Computed values

PBE+D3(BJ) run on NbW3S7Se in Cm, +2% uniaxial strain along [100] finished: mean atomic volume = 18.2 Å3/atom
PET-OMat-S (machine-learned potential) run on ZrTi3Nb2N6 in P4/mmm finished: stiffness matrix element C44 = 91.54 GPa, Poisson's ratio νH in the Hill approximation = 0.290, vL (polycrystal) = 8.106 km s⁻¹, vt (polycrystal) = 4.407 km s⁻¹, θD from elastic constants = 666.6 K